Compound, Symmetry, Method, Result
KCu(SO4)2, C2/m, r2SCAN shifted to the HSE06 gap, "principal index of refraction at λ = 589 nm with vibration direction 11° from c 1.62; index of refraction at 41° to the a-axis for a wavelength of 589 nm 3.92; n (E ∥ b, λ = 589 nm) 4.62"
CaTiN2, Pna21, r2SCAN shifted to the HSE06 gap, "refractive index along the a axis at 589 nm 2.60; n (E ∥ b, λ = 589 nm) 2.53; index of refraction along c at a wavelength of 589 nm 2.57"
Mg3Ni3MnO8, R-3m, r2SCAN+U shifted to the HSE06 gap, ordinary refractive index at 589 nm 2.07; index of refraction along c at a wavelength of 589 nm 2.10
FeNbTe3, P21/m, r2SCAN+rVV10 shifted to the HSE06 gap, "n (E ∥ b, λ = 589 nm) 3.04; principal index of refraction at λ = 589 nm with vibration direction 42° from c 3.40; index of refraction at 17° to the a-axis for a wavelength of 589 nm 3.98"
Cs2NaUOF5, I4mm, r2SCAN+U shifted to the HSE06 gap, ordinary refractive index at 589 nm 1.57; index of refraction along c at a wavelength of 589 nm 1.63
Rb2La2TiS6, C2/m, r2SCAN+rVV10 shifted to the HSE06 gap, "RI (λ = 589 nm, ⊥ ab plane) 2.31; refractive index along the a axis at 589 nm 2.62; n (E ∥ b, λ = 589 nm) 2.65"
SrAgSCl, R-3m, r2SCAN+rVV10 shifted to the HSE06 gap, ordinary refractive index at 589 nm 2.21; index of refraction along c at a wavelength of 589 nm 2.16
Ca3MgU2N6, C2/m, r2SCAN shifted to the HSE06 gap, principal index of refraction at λ = 589 nm with vibration direction 4° from c 2.49; refractive index for 589 nm light polarised at an angle of 5° to the b-axis 2.64; RI at 589 nm (almost normal to the bc plane) 2.71